DFT results

Task: estimate the PET-OMat-S (machine-learned potential) result for Cr3Mo2C2 in C2/m.
Answer: arithmetic mean of the Voigt and Reuss shear moduli 138.2 GPa, Young's modulus (Voigt–Reuss–Hill average) 359.0 GPa, Hill-averaged Poisson ratio 0.299, longitudinal sound velocity vl (polycrystalline) 7.580 km s⁻¹, polycrystalline transverse sound velocity 4.058 km s⁻¹ and θD from elastic constants 615.9 K

Q: What does SevenNet-0 (machine-learned potential) give for Ag2MgGeO4 in I-4?
A: The arithmetic mean of the Voigt and Reuss shear moduli is 9.16 GPa, the Young's modulus (Voigt–Reuss–Hill average) is 26.54 GPa, the elastic modulus C11 is 102.3 GPa, the elastic modulus C12 is 95.79 GPa, the elastic modulus C13 is 75.17 GPa and the elastic modulus C33 is 92.51 GPa.

Task: estimate the r2SCAN result for RbCsH2Br3Cl in C2.
Answer: arithmetic mean of the Voigt and Reuss shear moduli 5.13 GPa, Young's modulus (Voigt–Reuss–Hill average) 13.46 GPa, alloy formation enthalpy from the I422 parent compounds CsRbH2Cl4 and CsRbH2Br4 -1.409 meV/atom, Hill-averaged Poisson ratio 0.311, longitudinal sound velocity vl (polycrystalline) 2.414 km s⁻¹ and polycrystalline transverse sound velocity 1.265 km s⁻¹

Q: What does MACE-MPA-0 (machine-learned potential) give for BiIn4Sb3S8 in R-3m?
A: The arithmetic mean of the Voigt and Reuss shear moduli is 14.73 GPa, the Young's modulus (Voigt–Reuss–Hill average) is 40.83 GPa, the elastic modulus C11 is 81.89 GPa, the elastic modulus C12 is 45.64 GPa, the elastic modulus C13 is 30.48 GPa and the elastic modulus C33 is 181.1 GPa.

Q: What does PET-OMat-S (machine-learned potential) give for PbAlCa4Ba2 in P-1?
A: The arithmetic mean of the Voigt and Reuss shear moduli is 11.98 GPa, the Young's modulus (Voigt–Reuss–Hill average) is 29.86 GPa, the highest Γ-point phonon frequency of the simulation cell is 207.8 cm-1, the alloy formation enthalpy from the Cmcm parent compounds BaCa2Al and BaCa2Pb is -1.030 meV/atom, the Hill-averaged Poisson ratio is 0.246 and the longitudinal sound velocity vl (polycrystalline) is 3.211 km s⁻¹.

Q: What does MACE-MPA-0 (machine-learned potential) give for CdGa2SnO6 in C2/c?
A: The arithmetic mean of the Voigt and Reuss shear moduli is 33.64 GPa, the Young's modulus (Voigt–Reuss–Hill average) is 91.29 GPa, the Hill-averaged Poisson ratio is 0.357, the longitudinal sound velocity vl (polycrystalline) is 5.300 km s⁻¹, the polycrystalline transverse sound velocity is 2.500 km s⁻¹ and the θD from elastic constants is 344.3 K.

Q: What does PET-OMat-S (machine-learned potential) give for AlInAuCuTe4 in I-4?
A: The arithmetic mean of the Voigt and Reuss shear moduli is 17.37 GPa, the Young's modulus (Voigt–Reuss–Hill average) is 46.17 GPa, the highest Γ-point phonon frequency of the simulation cell is 297.2 cm-1, the alloy formation enthalpy from the I-42m parent compounds Cu2InAlTe4 and Au2InAlTe4 is -1.002 meV/atom, the Hill-averaged Poisson ratio is 0.329 and the longitudinal sound velocity vl (polycrystalline) is 3.343 km s⁻¹.

Task: estimate the PET-OMat-S (machine-learned potential) result for Bi2In3La in C2/c.
Answer: arithmetic mean of the Voigt and Reuss shear moduli 10.82 GPa, Young's modulus (Voigt–Reuss–Hill average) 29.84 GPa, Hill-averaged Poisson ratio 0.379, longitudinal sound velocity vl (polycrystalline) 2.582 km s⁻¹, polycrystalline transverse sound velocity 1.138 km s⁻¹ and θD from elastic constants 123.3 K

Q: What does PET-OMat-S (machine-learned potential) give for WNb2TaC4 in R3m?
A: The arithmetic mean of the Voigt and Reuss shear moduli is 165.4 GPa, the Young's modulus (Voigt–Reuss–Hill average) is 420.5 GPa, the elastic modulus C11 is 520.8 GPa, the elastic modulus C12 is 187.8 GPa, the elastic modulus C13 is 215.2 GPa and the elastic modulus C33 is 480.6 GPa.

Q: What does MACE-MPA-0 (machine-learned potential) give for Sc4O5 in I4/m?
A: The arithmetic mean of the Voigt and Reuss shear moduli is 72.55 GPa, the Young's modulus (Voigt–Reuss–Hill average) is 181.6 GPa, the elastic modulus C11 is 211.0 GPa, the elastic modulus C12 is 38.22 GPa, the elastic modulus C13 is 88.88 GPa and the elastic modulus C33 is 271.8 GPa.

Q: What does PET-OMat-S (machine-learned potential) give for Mg5Rh6Te in Cmmm?
A: The arithmetic mean of the Voigt and Reuss shear moduli is 69.62 GPa, the Young's modulus (Voigt–Reuss–Hill average) is 175.4 GPa, the Hill-averaged Poisson ratio is 0.260, the longitudinal sound velocity vl (polycrystalline) is 5.257 km s⁻¹, the polycrystalline transverse sound velocity is 2.994 km s⁻¹ and the θD from elastic constants is 397.9 K.

Task: estimate the PBEsol result for ordered MgSe0.5Te0.5 in I-42d.
Answer: arithmetic mean of the Voigt and Reuss shear moduli 13.21 GPa, Young's modulus (Voigt–Reuss–Hill average) 35.85 GPa, elastic modulus C11 52.07 GPa, elastic modulus C12 36.86 GPa, elastic modulus C13 36.89 GPa and elastic modulus C33 51.73 GPa